Calculated properties

Within ωB97M-V//r²SCAN+rVV10, the reaction Sn(CH3)2* + F* + CH4(g) → Sn(CH3)3* + HF(g) at a top Sn atom (originally bonded to 5 O and 1 F) on fluorinated rutile SnO2(110), with 9.3 F per nm² (1.29 nm² cell) (remark: not checked against measurements; a state may be metastable; sensitive to the slab's thickness) is found to have an energy change on ligand uptake of 1.44 eV.
Within ωB97M-V//r²SCAN+rVV10, the reaction SnH2* + F* + SiH4(g) → SnH3* + SiH3F(g) at a top Sn atom (originally bonded to 6 F) on (001) SnF4 (surface unit cell of 1.65 nm²) (remark: not checked against measurements; a state may be metastable) is found to have an energy change on ligand uptake of 0.07 eV.